Simulation summary

When Ti2Ga (P6_3/mmc, No. 194) is calculated with DFT (PBE), the density of states within about 0.2 eV of the Fermi level is 1.206 states/eV per atom, the Drude plasma energy (mean over directions) is 3.472 eV, the Drude plasma energy (in the basal plane) is 2.689 eV, the Drude plasma energy (along c) is 4.659 eV, the resistivity times mean free path, ρλ (mean over directions) is 10.54 10⁻¹⁶ Ω m² and the resistivity times mean free path, ρλ (in the basal plane) is 15.98 10⁻¹⁶ Ω m².
We ran DFT (PBE) on cubic perovskite CsCaF3 and found that its static dielectric constant is 9.6.
We ran MACE-MPA-0 (machine-learned potential) on Sn4SiGe3 (Pm, No. 6) and found that its volume is 28.5 Å³/atom.
We ran DFT (PBE) on Ba2NbSnO6 (P4/mmm, No. 123) and found that its density is 6.513 g/cm³, its mean distance to the nearest neighbour is 2.231 Å, its lattice constant a is 4.193 Å, its lattice constant c is 8.444 Å and its mean distance from the Nb site to its 6 nearest neighbours is 2.052 Å.